Computed values

Na₂HfSe₃ (space group C2/c); the Bethe-Salpeter equation (on r²SCAN's bands); binding energy of the lowest singlet exciton by the Bethe-Salpeter equation: 0.303 eV
PbTaS₂ (space group P6₃/mmc); DFT-r2SCAN; net moment: 0.00 μB per atom